First-principles data

Li₂SrPbSb₂ in P-3m1, trigonal by SevenNet-l3i5 (machine-learned potential) -> E_form -0.62 eV/atom